{"compound": "pair of neutral Sb and Re atoms in vacuum", "system": "CM-frame energies, classical scattering off the repulsive wall of the lowest electronic state found", "method": "scalar-relativistic ωB97M-V", "remark": "not checked against measurements", "σm at 100 eV [Å²]": 5.71, "σm at 300 eV [Å²]": 3.68, "σm at 1000 eV [Å²]": 2.11, "σm at 3000 eV [Å²]": 1.19}